Computed values

Compound  System  Method  Wiberg bond index (WBI) for the Ta-O bond to the departing group  Charge of the central Ta in Knizia's intrinsic atomic orbital scheme [e]  Partial charge on the leaving oxygen from intrinsic atomic orbital analysis [e]  Wiberg bond order (WBO) of the forming tantalum–fluorine bond
first transition state (TS1) for HF2⁻ attack on TaO(OH)2-OTaO(OH)2 (a cluster representing Ta2O5) leading to Ta–O bond rupture in water  6 further explicit waters, etchant at 1 mol/L, a path on which the metal first binds the new group; at this point: Ta-F forms  ωB97M-V/SMD//B3LYP-D4  0.75  1.93  -0.81  0.05